| formula | space group | system | method | remark | result |
|---|---|---|---|---|---|
| LaRu2P2 | I4/mmm, #139 | - | DFT (PBE) | - | electronic density of states near the Fermi level (within about 0.2 eV) 0.460 states/eV per atom |
| TaW3S8 | Cm | sheet, 1 layer | PBE+D3(BJ) | - | electronic density of states near the Fermi level (within about 0.2 eV) 0.300 states/eV per atom |
| Cu2Sb-type MnAlGe | P4/nmm, #129 | (100) surface plane, 7.7 Å thin film | DFT (PBE) | - | electronic density of states near the Fermi level (within about 0.2 eV) 0.639 states/eV per atom; spin polarization P close to the Fermi level -11.74 %; highest spin moment of any atom 2.655 Bohr magnetons |
| 2H-TaS2 | - | two-dimensional crystal, 2 monolayers | PW91 | - | electronic density of states near the Fermi level (within about 0.2 eV) 0.745 states/eV per atom |
| CoZnAsBr | R3m, #160 | (11-20) surface plane, 7.0 Å thin film | DFT (PBEsol) | doubtful | electronic density of states near the Fermi level (within about 0.2 eV) 0.469 states/eV per atom |
| ordered TaAs0.5P0.5 | Imm2, #44 | - | DFT (PBEsol) | - | electronic density of states near the Fermi level (within about 0.2 eV) 0.143 states/eV per atom |
| TiMo3N2 | Imm2, #44 | - | r2SCAN meta-GGA | - | electronic density of states near the Fermi level (within about 0.2 eV) 0.349 states/eV per atom |
| Sc2Ni2Sn | P4/mbm | (100) surface, 10.5 Å film | DFT (PBEsol) | - | electronic density of states near the Fermi level (within about 0.2 eV) 0.564 states/eV per atom |
| ordered In0.5Ga0.5Bi | P42/nmc, #137 | (001) surface plane, 19.7 Å thin film | DFT (PBE) | doubtful | electronic density of states near the Fermi level (within about 0.2 eV) 0.335 states/eV per atom |
| NbW | P21/m | (001) surface, 10.6 Å film | DFT (PBE) | - | electronic density of states near the Fermi level (within about 0.2 eV) 0.918 states/eV per atom |
| Hf2ZrMoPb2 | Immm, #71 | - | DFT-LDA | - | electronic density of states near the Fermi level (within about 0.2 eV) 0.519 states/eV per atom |
| AlB2-type MoB2 | - | (10-11) surface plane, 10.2 Å thin film | DFT (PBEsol) | - | electronic density of states near the Fermi level (within about 0.2 eV) 0.356 states/eV per atom |
| NiCu | C2/m, #12 | (001) surface plane, 4.2 Å thin film | DFT-LDA | - | electronic density of states near the Fermi level (within about 0.2 eV) 1.434 states/eV per atom |
| CsCl-type CoTi | - | (110) surface plane, 4.2 Å thin film | r2SCAN meta-GGA | doubtful | electronic density of states near the Fermi level (within about 0.2 eV) 0.722 states/eV per atom; spin polarization P close to the Fermi level 19.50 %; highest spin moment of any atom 1.049 Bohr magnetons |
| ordered In0.5Al0.5As0.5Sb0.5 | R3m, #160 | - | r2SCAN+D4 | - | electronic density of states near the Fermi level (within about 0.2 eV) 0.413 states/eV per atom; mean Fermi velocity ⟨v_F⟩ 8.133 10⁵ m/s |
| MnCo | P-6m2, #187 | - | DFT (PBEsol) | - | electronic density of states near the Fermi level (within about 0.2 eV) 1.297 states/eV per atom; mean Fermi velocity ⟨v_F⟩ 3.190 10⁵ m/s |
| HfZrCN | R3m, #160 | (11-20) surface plane, 6.5 Å thin film | rev-vdW-DF2 | - | electronic density of states near the Fermi level (within about 0.2 eV) 0.481 states/eV per atom |
| TiSi | Cmmm, #65 | - | DFT (PBE) | - | electronic density of states near the Fermi level (within about 0.2 eV) 0.540 states/eV per atom |
| CaBeZnGe2 | P4/nmm, #129 | (100) surface plane, 8.1 Å thin film | DFT-LDA | - | electronic density of states near the Fermi level (within about 0.2 eV) 0.260 states/eV per atom |
| TiNiGe2 | Pmn21, #31 | (100) surface plane, 7.7 Å thin film | DFT (PBE) | - | electronic density of states near the Fermi level (within about 0.2 eV) 0.614 states/eV per atom |
| PtGe2 | Pnnm, #58 | (010) surface plane, 9.3 Å thin film | r2SCAN meta-GGA | - | electronic density of states near the Fermi level (within about 0.2 eV) 0.591 states/eV per atom |
| AgCu2Sn | Pmn21 | (100) surface, 4.4 Å film | DFT (PBEsol) | - | electronic density of states near the Fermi level (within about 0.2 eV) 0.400 states/eV per atom |
| Co2CSe | Pmn21, #31 | (100) surface plane, 4.2 Å thin film | DFT (PBE) | - | electronic density of states near the Fermi level (within about 0.2 eV) 1.030 states/eV per atom |
| Fe2Co2PtNi | Amm2 | - | DFT (PBE) | - | electronic density of states near the Fermi level (within about 0.2 eV) 0.810 states/eV per atom; spin polarization P close to the Fermi level -58.06 %; highest spin moment of any atom 2.894 Bohr magnetons |